Calculated properties

Calculations on a wurtzite Al0.67Sc0.33N(0001) capacitor with short-circuited Mo(110) electrodes (10 cation layers thick, ordered alloy with zigzag minority-cation chains, bcc Mo strained to match the film, abrupt interfaces, single domain) with r2SCAN+rVV10 (remark: this method missed its lab check; includes any change in the interface's bonding) yield a ΔΦ_B for electrons (P away from electrode − P toward electrode) of -0.41 eV, a thick-film-scaled change in the interfacial barrier E_C − E_F on ferroelectric switching (P away from minus toward the electrode) of -0.40 eV and an eff. screening length of -0.016 angstrom.
Calculations on a shorted capacitor of wurtzite Al0.67Sc0.33N (0001) between Al(001) electrodes (8 cation planes thick, ordered alloy with zigzag chains of the rarer cation, fcc Al strained to fit the film, abrupt single-domain model) with r2SCAN+rVV10 (remark: this method missed its lab check; an electrode reconstructed; includes any change in the interface's bonding) yield a ΔΦ_B for electrons (P away from electrode − P toward electrode) of -0.65 eV, a thick-film-scaled change in the interfacial barrier E_C − E_F on ferroelectric switching (P away from minus toward the electrode) of -0.62 eV and an eff. screening length of -0.026 angstrom.
Calculations on a KNbO3(001) thin-film capacitor (polar tetragonal P4mm phase) with TiN(001) electrodes at zero bias (short circuit) (17 cation planes thick, ending in NbO2, rock-salt TiN strained to fit the film, abrupt single-domain model) with PBEsol with a finer k-mesh on r2SCAN+rVV10 geometries (remark: the same calculation in r2SCAN+rVV10 missed its lab check; the electrode is strained by up to 6.0%; sensitive to the k-mesh; carriers spilled into the film in r2SCAN+rVV10, so barriers and fields reflect a pinned band edge, not the interface; includes any change in the interface's bonding) yield a ΔΦ_B for electrons (P away from electrode − P toward electrode) of 0.07 eV.
Calculations on a shorted capacitor of wurtzite AlN (0001) between W-ended WN(0001) electrodes (8 cation planes thick, NiAs-type WN strained to fit the film, abrupt single-domain model) with r2SCAN+rVV10 (remark: this method missed its lab check; includes any change in the interface's bonding) yield a ΔΦ_B for electrons (P away from electrode − P toward electrode) of -0.74 eV, a thick-film-scaled change in the interfacial barrier E_C − E_F on ferroelectric switching (P away from minus toward the electrode) of -0.72 eV and an eff. screening length of -0.024 angstrom.
Calculations on a shorted capacitor of tetragonal (P4mm) KNbO3 (001) between Rh(001) electrodes (17 cation planes thick, ending in NbO2, fcc Rh strained to fit the film, abrupt single-domain model) with PBEsol on r2SCAN+rVV10 geometries (remark: the same calculation in r2SCAN+rVV10 missed its lab check; sensitive to the k-mesh; carriers spilled into the film in r2SCAN+rVV10, so barriers and fields reflect a pinned band edge, not the interface; includes any change in the interface's bonding) yield a ΔΦ_B for electrons (P away from electrode − P toward electrode) of 0.53 eV.
With RPBE on r2SCAN+rVV10 geometries, we obtain for a shorted capacitor of tetragonal (P4mm) PbTiO3 (001) between Ir-ended IrAl(001) electrodes (17 cation planes thick, ending in TiO2, CsCl-type IrAl strained to fit the film, abrupt single-domain model) (remark: the same calculation in r2SCAN+rVV10 missed its lab check; the electrode is strained by up to 8.3%; carriers spilled into the film in r2SCAN+rVV10, so barriers and fields reflect a pinned band edge, not the interface; includes any change in the interface's bonding) a ΔΦ_B for electrons (P away from electrode − P toward electrode) of 0.81 eV.
With PBEsol on r2SCAN+rVV10 geometries, we obtain for a NiAl(001)/KNbO3(001)/NiAl(001) capacitor (P4mm film, Ni-terminated electrodes) under short-circuit boundary conditions (thickness 17 cation planes, terminated by NbO2, NiAl in the CsCl structure strained to match the ferroelectric, abrupt junctions, single-domain state) (remark: the same calculation in r2SCAN+rVV10 missed its lab check; sensitive to the k-mesh; carriers spilled into the film in r2SCAN+rVV10, so barriers and fields reflect a pinned band edge, not the interface; includes any change in the interface's bonding) a ΔΦ_B for electrons (P away from electrode − P toward electrode) of 0.35 eV.
With LDA on r2SCAN+rVV10 geometries, we obtain for a shorted PbTiO3-based FeCAP (P4mm phase, (001) orientation) with Cu(001) electrodes (17 cation planes thick, ending in PbO, fcc Cu strained to fit the film, abrupt single-domain model) (remark: the same calculation in r2SCAN+rVV10 missed its lab check; the electrode is strained by up to 8.7%; a band edge is near the Fermi level in r2SCAN+rVV10, so carriers may spill into the film; includes any change in the interface's bonding) a ΔΦ_B for electrons (P away from electrode − P toward electrode) of 1.04 eV.
With LDA on r2SCAN+rVV10 geometries, we obtain for a short-circuited Ru(0001)/Hf0.5Zr0.5O2(111)/Ru(0001) capacitor with a polar Pca2_1 film (6 cation planes thick, ordered alloy, hcp Ru strained to fit the film, abrupt single-domain model, polarization counted from cubic fluorite, with 1/2 H added for each outermost cation at its top interface, at the bottom electrode) (remark: the same calculation in r2SCAN+rVV10 missed its lab check; includes any change in the interface's bonding) a ΔΦ_B for electrons (P away from electrode − P toward electrode) of -0.17 eV.
Calculations on a short-circuited TaN(111)/Al0.67Sc0.33N(0001)/TaN(111) capacitor with a wurtzite film and N-terminated electrodes (8 cation layers, ordered alloy whose minority cations form zigzag chains, rocksalt TaN pseudomorphic to the film, single ferroelectric domain, abrupt junctions) with RPBE on r2SCAN+rVV10 geometries (remark: the same calculation in r2SCAN+rVV10 missed its lab check; the electrode is strained by up to 5.4%; an electrode reconstructed; includes any change in the interface's bonding) yield a ΔΦ_B for electrons (P away from electrode − P toward electrode) of 0.06 eV.
With RPBE on r2SCAN+rVV10 geometries, we obtain for a metal-ferroelectric-metal stack of (111)-oriented Pca2_1 ZrO2 and V-terminated VN(111) at zero bias (6 cation monolayers, rocksalt VN epitaxially strained to the ferroelectric, atomically sharp interfaces, monodomain, P referenced to the Fm-3m fluorite phase) (remark: the same calculation in r2SCAN+rVV10 missed its lab check; the electrode is strained by up to 6.5%; an electrode reconstructed; includes any change in the interface's bonding) a ΔΦ_B for electrons (P away from electrode − P toward electrode) of -0.29 eV.
With r2SCAN+rVV10, we obtain for an orthorhombic (Pca2_1) Hf0.5Zr0.5O2(001) ferroelectric capacitor with Ti-terminated TiN(111) electrodes at zero bias (8 cation planes thick, ordered alloy, rock-salt TiN strained to fit the film, abrupt single-domain model, polarization counted from cubic fluorite, with 1/2 O removed for each outermost cation at its top interface, at the top electrode) (remark: this method missed its lab check; includes any change in the interface's bonding) a ΔΦ_B for electrons (P away from electrode − P toward electrode) of 0.41 eV, a thick-film-scaled change in the interfacial barrier E_C − E_F on ferroelectric switching (P away from minus toward the electrode) of 0.46 eV and an eff. screening length of 0.037 angstrom.